Within PET-OMat-S (machine-learned potential), Rb2KTlBr4 (P2/m) is found to have an energy of formation of -1.7 eV/atom.
Within HSE06, GaOPS3 (#1) is found to have an energy of formation of -0.9 eV/atom.
Within PBEsol, Ag3Pd3Sn2 (#187) is found to have an energy of formation of -0.3 eV/atom.
Within SG4, SeTeZn2 (#156) is found to have an energy of formation of -0.5 eV/atom.
BiBrI5InK2 (#1) was studied in PBEsol, where its energy of formation equals -1.1 eV/atom.
AlGaPbSe4 (#125) was studied in PET-MAD-S 1.6 (machine-learned potential), where its energy of formation equals -0.8 eV/atom.
Ba2Zn2BiSbF2 (P4mm) was studied in r2SCAN+rVV10+SOC, where its energy of formation equals -2.0 eV/atom.
CFeN2 (#166) was studied in PBEsol, where its energy of formation equals 0.2 eV/atom.
LuSb2Te2Y3 (#8) was studied in r2SCAN, where its energy of formation equals -1.5 eV/atom.
Au3Br6Cs2K (#12) was studied in PET-OMat-S+D3(BJ) (machine-learned potential), where its energy of formation equals -1.1 eV/atom.
Within PBEsol+D3(BJ), HI2K (#140) is found to have an energy of formation of -1.2 eV/atom.
Within r2SCAN, Cu4LaY (#216) is found to have an energy of formation of -0.1 eV/atom.
Within RPA@r2SCAN, AgCu3Nb2 (#187) is found to have an energy of formation of 0.1 eV/atom.
Within r2SCAN, Ba2Pd2SiGe5 (Amm2) is found to have an energy of formation of -0.6 eV/atom.
Within BEEF-vdW, Mg3SnTe4 (R-3m) (remark: doubtful: it includes the strain energy of another functional's geometry) is found to have an energy of formation of -0.7 eV/atom.
Within HSE06, CdHg2S5SeZn3 (#8) is found to have an energy of formation of -0.7 eV/atom.